Calculated properties

Formula	Case	Functional	Result
isolated system of one neutral carbon atom and one neutral scandium atom	lowest electronic state found, positive if the Sc end is positive	scalar-relativistic r2SCAN	μ(R = 0.35 Å) 2.03 D; μ(R = 0.4 Å) 1.27 D; μ(R = 0.45 Å) 0.51 D; μ(R = 0.5 Å) 0.08 D; μ(R = 0.6 Å) -2.89 D; μ(R = 0.7 Å) -3.07 D
gaseous TiH(NHMe)3	name: hydridotris(methylamido)titanium	ωB97M-V without VV10//ωB97X-D3(BJ)	net dipole moment 1.97 D